crystal	symmetry	case	method	fraction of the mode's kinetic energy localized on the defect's B atom
alpha-quartz silica	No. 154	pair made of interstitial Cu and Si-site B (Cu_i–B_Si), charge +1, C1 symmetry, local vibrational mode: the 2nd highest of 3, mostly of atoms other than the defect's B, in a phonon gap	r²SCAN	0.06